rhombohedral HfTaC2 (space group R-3m); DFT-r2SCAN; surface energy of the most stable facet and termination 1.79 J/m^2; work function Φ for the most stable facet and termination 3.40 eV
orthorhombic ZrPdSi (space group Pnma); DFT-r2SCAN; surface energy of the most stable facet and termination 1.84 J/m^2
tetragonal MgZnSi2As4 (space group I-4); DFT-r2SCAN; surface energy of the most stable facet and termination 0.72 J/m^2
orthorhombic TaNbW (space group Fmm2); DFT-r2SCAN; surface energy of the most stable facet and termination 2.36 J/m^2; work function Φ for the most stable facet and termination 4.73 eV
SrGdBi (space group I4/mmm); DFT (LDA); surface energy of the most stable facet and termination 0.42 J/m^2; work function Φ for the most stable facet and termination 2.32 eV
orthorhombic ZrMnGe (space group Pnma); r²SCAN+rVV10; surface energy of the most stable facet and termination 2.00 J/m^2
cubic La3Cd (space group Pm-3m); DFT-r2SCAN; surface energy of the most stable facet and termination 0.76 J/m^2; work function Φ for the most stable facet and termination 3.06 eV
monoclinic Rh5GeSi2 (space group P2/m); DFT-r2SCAN; surface energy of the most stable facet and termination 1.57 J/m^2; work function Φ for the most stable facet and termination 4.82 eV
tetragonal YPd5Te (space group P4/mmm); DFT-r2SCAN; surface energy of the most stable facet and termination 0.19 J/m^2; work function Φ for the most stable facet and termination 4.62 eV
orthorhombic Sr2CuSn6 (space group Amm2); DFT-r2SCAN; surface energy of the most stable facet and termination 0.63 J/m^2
tetragonal Fe6AlGe (space group P4/mmm); DFT-r2SCAN; surface energy of the most stable facet and termination 1.68 J/m^2; work function Φ for the most stable facet and termination 4.22 eV
YHfN2 (space group R-3m); DFT-PBEsol; surface energy of the most stable facet and termination 1.44 J/m^2; work function Φ for the most stable facet and termination 1.98 eV